Simulation summary

formula & space group & system & method & remark & result \\
\hline
orthorhombic titanium vanadium carbide (TiVC) & Cmmm & - & PET-MAD-S 1.6 (machine-learned potential) & - & min. optical phonon freq. at Γ (imag. as negative) -126.3 cm^-1 \\
orthorhombic Cd-Pt-In compound CdPt2In & Pmm2 & - & HISS & without LO-TO splitting & highest Γ-point phonon frequency 176 cm^-1 \\
Al3N2As & P63mc & - & PET-OMAD-S (machine-learned potential) & - & V/N 13.7 Å^3/atom \\
Ti2CGe MAX phase & - & (10-10) plane strained biaxially by +1.5%, remaining dimensions unchanged & PBEsol & - & DOS near E_F (about ±0.2 eV) 0.413 states/eV per atom; energy difference ΔE with respect to the unstrained lattice 7.310 meV atom⁻¹; ⟨σ_∥⟩ (tension positive) 5.727 GPa \\
AuCuInGaTe3Se & P1 & - & HSE06 & doubtful: this method may have relaxed the cell to another structure than the given one & calculated E_g 0.72 eV \\
tetragonal La-Co-Al compound LaCoAl5 & P4/mmm & - & MACE-MPA-0 (machine-learned potential) & without LO-TO splitting & highest Γ-point phonon frequency 364 cm^-1 \\
cubic TiNb3CN3 & Pm-3m & - & LDA & doubtful & DOS near E_F (about ±0.2 eV) 0.484 states/eV per atom \\
Sc4Al3GaO12 & P-1 & - & PBEsol & - & effective mass of electrons 3.38 mₑ \\
β-strontium cyanamide & R-3m & - & HSE06 & - & calculated E_g 4.39 eV \\
rhombohedral Zr-Cr-Fe compound Zr2CrFe3 & R-3m & - & HSE06 & not the ground state; doubtful & maximum phonon frequency at Γ (simulation cell) 328.1 cm^-1 \\
monoclinic SrPbC4N4S4 & C2 & - & r2SCAN & without LO-TO splitting & highest Γ-point phonon frequency 2086 cm^-1 \\
2-manganese tetraphosphide & - & - & r2SCAN & - & heat of formation -0.35 eV/atom \\
rhombohedral Al5As2P3 & R3m & - & HSE06 & - & effective mass of electrons 0.32 mₑ \\
Ti2HfN3 & Immm & - & optB88-vdW & - & calculated E_g 0.00 eV \\
tetragonal potassium aluminum hydride (K2AlH5) & P4/mmm & - & r2SCAN+D3(BJ) & - & min. optical phonon freq. at Γ (imag. as negative) 106.2 cm^-1; orientationally averaged electronic relative permittivity ε_r,∞ 2.792; zero-frequency electronic refractive index (directional average) 1.671; birefringence Δn (n_e − n_o) 0.094 \\
Ni6Ga4AlSi & I4/mmm & - & MACE-MPA-0 (machine-learned potential) & - & elastic stiffness coefficient c44 75.08 GPa; Poisson's ratio (Voigt–Reuss–Hill average) 0.392; longitudinal wave speed c_L in a polycrystal 5.134 km s⁻¹; transverse elastic wave velocity in the polycrystal 2.166 km s⁻¹; elastic Debye temperature θ_D 317.6 K \\